First-principles data

the lithium bismuth niobium oxide LiBi2NbO6 (P21/c, No. 14) was studied in HSE, where its formation enthalpy equals -1.8 eV/atom.
Ti2Br5F (Amm2, No. 38) was studied in PBEsol+DMFT, where its maximum long-time d-shell magnetic moment in the paramagnetic phase equals 0.530 μB, its max. d-shell μ_inst equals 1.424 μB and its quasiparticle mass renormalisation equals 1.630.
the manganese iron magnesium nitride MnFe2MgN (P4/mmm, No. 123) (-1% (001) biaxial strain) was studied in GGA-PBEsol, where its mean atomic volume equals 11 Å³ per atom.
Within MS-PBEl, the Ag-Cu-Bi compound AgCuBi (I4/mmm, No. 139) (in the AgCuSn lattice) is found to have an average DOS within approximately ±0.2 eV of the Fermi level of 0.385 states/eV per atom.
GaIn4AsBi4 (R3m, No. 160) was studied in PET-OMat-S (machine-learned potential), where its mean atomic volume equals 37 Å³ per atom.
potassium hexafluoroantimonate(V) (Fm-3m, No. 225) (+1.5% [001] uniaxial strain, lateral dimensions fixed) was studied in r²SCAN, where its calculated E_g equals 6.4 eV.
the Ti-W-Al compound Ti2WAl2 (P4/mbm, No. 127) was studied in r²SCAN, where its elastic stiffness constant C33 equals 176.8 GPa, its elastic stiffness constant C44 equals 118.0 GPa and its isotropic Poisson ratio (VRH) equals 0.289.
Within GGA-PBEsol, the rubidium cobalt chromium fluoride RbCoCrF6 (P312, No. 149) is found to have a D_calc of 3.553 g/cm3, an average nearest-neighbor distance of 2.025 angstrom, a lattice constant a of 5.262 angstrom, a lattice constant c of 6.048 angstrom and an average distance from the Co site to its 6 nearest neighbors of 2.032 angstrom.
Y2Cr2Si3 (C2/m) was studied in PET-OMat-S (machine-learned potential), where its mean atomic volume equals 19 Å³ per atom.
Within PET-OMAD-S (machine-learned potential), the Ag-Zr-Pd compound AgZrPd2 (P63/mmc, No. 194) is found to have an elastic stiffness constant C44 of 20.98 GPa, an isotropic Poisson ratio (VRH) of 0.401, an isotropic aggregate V_P of 4.467 km/s, a transverse wave speed c_T in a polycrystalline solid of 1.815 km/s and an elastic Debye temperature θ_D of 235.7 K.
Within PBEsol+DMFT, Ta2TiSiC4 (P3m1, No. 156) (P3m1 chemical order, 40% hetero-pairs) is found to have a maximum long-time d-shell magnetic moment in the paramagnetic phase of 0.091 μB, a max. d-shell μ_inst of 1.478 μB and a quasiparticle mass renormalisation of 1.040.
Sr2Ti2Sb2OF2 (I4/mmm, No. 139) was studied in GGA-PBEsol, where its formation enthalpy equals -2.3 eV/atom.